With r2SCAN, we obtain for IrCr2 (space group Cmcm) (shear strain of +2.25% between the [100] and [010] directions) a frequency of the lowest Γ-point optical mode (negative values denote imaginary frequencies) of 100.2 1/cm.

Calculations on B4PAs2Sb (space group R3m) (+0.5% biaxial strain parallel to (11-20)) with r2SCAN yield a frequency of the lowest Γ-point optical mode (negative values denote imaginary frequencies) of 94.32 1/cm.

With GFN1-xTB (tight binding), we obtain for CoSi (space group Immm) (shear strain of +2.25% between the [010] and [001] directions) a frequency of the lowest Γ-point optical mode (negative values denote imaginary frequencies) of 138.0 1/cm.

Calculations on L10 IrV with HISS+SOC yield a frequency of the lowest Γ-point optical mode (negative values denote imaginary frequencies) of 181.4 1/cm.

With rVV10, we obtain for Ti4SnS5Se5 (space group P3m1) a frequency of the lowest Γ-point optical mode (negative values denote imaginary frequencies) of 15.02 1/cm.

Calculations on AgK4RbSb2 (space group R-3m) with PBEsol+D4+SOC yield a frequency of the lowest Γ-point optical mode (negative values denote imaginary frequencies) of 38.59 1/cm.

With r2SCAN+D3(BJ), we obtain for SnIrSe4 (space group C2/m) ((100) plane strained biaxially by +1.6%, remaining dimensions unchanged) a frequency of the lowest Γ-point optical mode (negative values denote imaginary frequencies) of 63.92 1/cm.

With PBEsol, we obtain for ordered Sr0.25Ca0.75S (space group P4/mmm) (uniaxial strain ∥ [110]: +0.75%) a frequency of the lowest Γ-point optical mode (negative values denote imaginary frequencies) of 72.51 1/cm, a ⟨ε∞⟩ of 5.099 and an orientationally averaged refractive index in the long-wavelength limit of 2.258.

With r2SCAN, we obtain for NiAs-type MgTe (space group P63/mmc) a frequency of the lowest Γ-point optical mode (negative values denote imaginary frequencies) of 92.72 1/cm, a ⟨ε∞⟩ of 7.589 and an orientationally averaged refractive index in the long-wavelength limit of 2.755.

With PBEsol, we obtain for ordered Mg0.25Cd0.25Zn0.5Se (space group R3m) a frequency of the lowest Γ-point optical mode (negative values denote imaginary frequencies) of 32.18 1/cm.

Calculations on HfTiCoNi (space group Amm2) with r2SCAN yield a frequency of the lowest Γ-point optical mode (negative values denote imaginary frequencies) of 105.6 1/cm.

With optB88-vdW, we obtain for 1T-SnSe2 (shear strain of +3.38% between the [11-20] and [0001] directions) a frequency of the lowest Γ-point optical mode (negative values denote imaginary frequencies) of 115.9 1/cm.